Calculated properties

crystal, case, functional, remark, result
non-crystalline Ga2O3, "Ga atom (with a share of the trapped electrons; neighbours O at 1.86, 1.87, 2.03 and 2.28 Å; nearest metal Ga at 2.40 Å; 3.0 Å from the defect) at interstitial H (charge -1; as a hydroxyl; nearest metals Ga at 2.3 Å, Ga at 2.3 Å, Ga at 2.4 Å, Ga at 2.5 Å and Ga at 2.9 Å)", LAK ΔSCF on r²SCAN geometries, "not checked against measurements; a learned potential made the glass; metals trap two of the electrons; includes a lasting rearrangement of the glass; without the cell's charged background, about 0.2 eV higher per unit of positive charge", "E_B(Ga 2p) − ⟨E_B(Ga 2p, defect-free film)⟩ -0.66 eV"
Al2O3 on In0.5Ga0.5As(110), Ga atom (bonded to 3 As at 2.40 to 2.42 Å; 2.6 Å from the defect's centre; 1.4 Å into the In0.5Ga0.5As from the interface) at an As dangling bond (backed by two Ga and one In) with added F (charge 0; 0.9 Å into the In0.5Ga0.5As from the interface) in a stack, HSE06 ΔSCF, atoms' shifts narrowly missed their lab check; one small model of the interface; the alloy is an ordered stand-in, Ga 2p core-level shift relative to the same atom in the defect-free structure -0.14 eV
all-amorphous HfO2-on-In3GaZn2O8 stack, Ga atom (bonded to 1 H at 1.69 Å and 3 O at 1.79 to 1.85 Å; bonded to the added H; 1.0 Å into the amorphous In3GaZn2O8 from the interface) at an O vacancy with added 2 H (charge +2; 0.4 Å into the amorphous In3GaZn2O8 from the interface) in a stack, PBEsol ΔSCF on HSE06 geometries, atoms' shifts narrowly missed their lab check; one small model of the interface, Ga 2p chemical shift from the average binding energy in the bulk-like region of the amorphous In3GaZn2O8 in the absence of the defect 0.85 eV; initial-state Ga 2p CLS vs. the mean line of the defect-free a-In3GaZn2O8 interior 1.13 eV; final-state relaxation component of the gallium 2p photoemission shift from the average line inside the amorphous In3GaZn2O8 before the defect is introduced -0.28 eV
GaN capped with SiO2 on its polar surfaces, Ga atom (bonded to 4 N at 1.83 to 1.94 Å; 1.8 Å from the defect's centre; 1.6 Å into the GaN from the interface at the N face (000-1) of GaN) at an N dangling bond (backed by three Ga) (charge -1; 1.0 Å into the GaN from the interface at the N face (000-1) of GaN) in a stack, PBEsol ΔSCF on HSE06 geometries, atoms' shifts narrowly missed their lab check; one small model of the interface, Ga 2p core-level shift relative to the same atom in the defect-free structure -1.01 eV; initial-state contribution to the Ga 2p core-level shift relative to the same atom without the defect -0.96 eV; final-state (screening) contribution to the Ga 2p binding energy shift relative to the same atom in the defect-free structure -0.05 eV